Computed values

Q: What does r²SCAN+rVV10 give for terbium-doped HfO<sub>2</sub>, monoclinic P21/c polymorph, 12.5% cation-site substitution, 3.12% of O sites vacant as compensation (stress-free, one quasi-random Hf28Tb4O62 cell)?
A: The mean Born effective charge on Tb atoms is 3.95 e, the mean Born effective charge on Hf atoms is 5.08 e and the mean Born effective charge on O atoms is -2.55 e.